The (S(N) + Ca(Ga)) complex in gallium(III) nitride (charge +1, spin 1/2, about Cs symmetry, nucleus: Ca with 4 N at 2.18 to 2.53 Å and 1 S at 2.53 Å, part of the defect, 2.22 Å from the atom with the most spin) was studied in PBEsol on HSE06 geometries, where its quadrupole coupling eQVzz/h of ⁴³Ca equals 2.97 MHz and its net spin on the atom (in its Voronoi cell) equals 0.033 electrons.

thermal ALD of MoSi2 on Mo/Si-terminated tetragonal MoSi2(110) from MoOCl4, then SiH3N(CH3)2 (doses: 10 Pa for 2 s then 100 Pa for 10 s, with 5 s purges) was studied in a mean-field microkinetic model on optB88-vdW//rev-vdW-DF2 (worse than guessing on published processes) (remark: this model missed its lab check; some by-products' volatility is assumed; self-limited growth, with solid MoO2 favoured; the amount may depend on the film's assumed reach; the cycles swing, perhaps falsely, and their mean is taken), where its net Mo growth per cycle (400 °C) equals 0.39 atoms/nm² and its net Si growth per cycle (400 °C) equals 0.77 atoms/nm².

Within PBE0-D3(BJ)/SMD//B3LYP-D4, the aqueous Zr(OH)3-OZr(OH)3 + OH⁻ reaction (Zr–O cleavage, ZrO2 cluster model) (hydrolysis reaction, 2 additional explicit waters, etchant concentration 1 mol/L) (remark: this method missed its lab check; the change with temperature is unreliable; the metal has fewer neighbors than in many solids, so may react far more easily than its film; the metal may hold too few waters; ωB97M-V's barriers on metals are below measured ones; forms with a further bridge, which can be much lower, were left out) is found to have a log10 of the Eyring rate per bond in s⁻¹ (80 °C, 1 mol/L of etchant) of 6.6.

Mn interstitial impurity inside a free-standing trigonal-prismatic (2H) MoSe2 monolayer was studied in DFT-HSE06 (remark: the same atoms are lower as another defect; such sites, shapes and spins missed their lab check), where its distance from the Mn atom to its nearest neighbour, Mo (charge +1) equals 2.31 Å, its Bader charge of the Mn atom (charge +1) equals 0.66 e, its net spin moment (charge 0) equals 3 μB, its distance from the Mn atom to its nearest neighbour, Mo (charge 0) equals 2.31 Å, its Bader charge of the Mn atom (charge 0) equals 0.67 e and its distance from the Mn atom to its nearest neighbour, Se (charge -1) equals 2.33 Å.

Within RPBE//rev-vdW-DF2, Pt(CH3)F5* → PtF5* + CH3* on Pt(111) (remark: this method puts whole depositions too far uphill) is found to have a reaction energy (each species adsorbed separately) of 0.43 eV.

[Hf(C5HF6O2)(OH)3(H2O)](aq) (distorted octahedral, singlet, ligand bound by 2 carbonyl O; ligand, in any protonation state: hexafluoroacetylacetonate) was studied in ωB97M-V/SMD//B3LYP-D4 with no outer waters, where its intrinsic atomic orbital charge on Hf equals 1.72 e, its intrinsic atomic orbital charge on the hexafluoroacetylacetonate ligand equals -0.52 e, its intrinsic atomic orbital charge on the water ligand equals 0.18 e, its mean intrinsic atomic orbital charge per hydroxide ligand equals -0.46 e and its intrinsic atomic orbital charge on the most positive H equals 0.442 e.

Within PBEsol ΔSCF on r2SCAN geometries, the (H(i) + Hf(Ge)) complex in quartz-type germanium oxide (charge +1, atom: O with 1 H at 1.02 Å, 1 Ge at 1.83 Å and 1 Hf at 2.08 Å, 1.0 Å from the defect) (remark: such values missed their lab check) is found to have a core-level O 1s binding-energy shift (relative to the perfect crystal) of 2.24 eV.

Within PBEsol ΔSCF on r2SCAN+rVV10 geometries, an N atom (bonded to O and Co) of intact adsorbed Co(CO)3(NO) on bare Ir(111) (coverage 0.98 per nm²) (remark: not checked against measurements; at best metastable, as a reacted form is lower) is found to have a core-level N 1s binding-energy shift (relative to N bonded to O and Co in gaseous Co(CO)3(NO), after adding the adsorbate-free surface's work function) of -2.43 eV.

Within HISS, the (V(Si) + C(Si)) complex in 4H-carborundum [P63mc] (one Si(h) and one Si(k) site, total magnetic moment 0 μB in charge state 0 and 1 μB in charge state -1, metastable configuration for charge -1) (remark: the spin is unsure; may be a broken-symmetry spin state; such values missed their lab check) is found to have an emission width at 0 K (electron capture at charge 0) of 0.33 eV and an emission width at 0 K (hole capture at charge -1) of 0.42 eV.

CH3CH(CH3)OH* → CH3CH(CH2)OH* + H* on Mo(110) already carrying 1.7 × 10¹⁴ C6H6/cm² (cell cross-section 1.75 nm^2) was studied in harmonic transition-state theory on r2SCAN+rVV10//rev-vdW-DF2 (remark: the same calculation in rev-vdW-DF2 missed its lab check on clean surfaces' barriers; any barrier to entering the layer is left out; may be too fast, as any rise to the separated fragments isn't counted), where its log10 of the reaction probability per collision from the gas (300 °C, if the layer doesn't block it) equals -3.8.

Within DFT-r2SCAN, N on Si's site near the interface of nitrided SiO2 on Si(001) (Si side of interface 1, d = 7.6 Å) (remark: one site in one model; shallow levels aren't counted) is found to have a stable charge with the Fermi level at the VBM of Si of 1 e and a stable charge with the Fermi level at the CBM of Si of -1 e.

Within r2SCAN+rVV10 with HSE06 band edges, the point defect Co(As) in alpha-arsenic(III) selenide (site 4e (3 × Se at mean 2.42 Å), chemical potentials Δμ(Co) = 0 eV and Δμ(As) = 0 eV referenced to the elements) (remark: the defect may not keep this charge in a larger cell; not checked against measurements) is found to have a formation energy with Fermi level at valence band top (charge +3) of 1.25 eV and a formation energy with Fermi level at valence band top (charge +2) of 0.72 eV.

The band of the Ru-O stretch of O bonded to Mo and Ru (one mode per cell) at the reacting site after the step MoO2Cl* → MoO2* + Cl* (earlier: MoO2Cl2 dissociates at its bond to Cl) on bare Ru(0001) surface (supercell cross-section 1.0 nm²) was studied in rev-vdW-DF2 (remark: not checked against measurements; the product may have lower forms), where its infrared intensity (per cell, field normal to the surface) equals 5.1 km/mol.

Within r2SCAN+rVV10//rev-vdW-DF2, the reaction Ni(CH2CHCH2)(Cp)* → Ni(CH2CHCH2)* + (Cp)* on Ni/Si-terminated NiSi(111) precovered with 7.8 Ni per nm² (cell cross-section 1.16 nm^2) (remark: the same calculation in rev-vdW-DF2 missed its lab check on clean surfaces' barriers; an adsorbed state may be short-lived; only an estimate, as no saddle converged) is found to have an activation barrier from the adsorbed reactant of 0.13 eV.

A Zn atom (bonded to 4 O; 3.26 Å from the defect) at interstitial H (charge +1; as a hydroxyl; nearest metals Zn at 2.2 Å, Zn at 2.4 Å, Ga at 2.4 Å, In at 2.7 Å and Zn at 2.8 Å) in amorphous oxide with a metal composition of In:Ga:Zn = 1:3:6 was studied in DFT-r2SCAN (remark: such values missed their lab check; a learned potential made the glass), where its quadrupole coupling C_Q of ⁶⁷Zn equals 22.3 MHz and its field-gradient asymmetry η equals 0.82.

Within rev-vdW-DF2, SiH2I2(ads) → SiHI2(ads) + H(ads) on C54-TiSi2(131) (Si/Ti termination, a < b < c) (remark: this method missed its lab check; it probably has a faster way to split) is found to have an energy of the transition state relative to the gas-phase reactant of -1.95 eV.